At the DFT (PBEsol) level, the (100) surface of Sr2CeO4 [Pbam] (6.1 Å film) shows an electron affinity χ of 2.75 eV.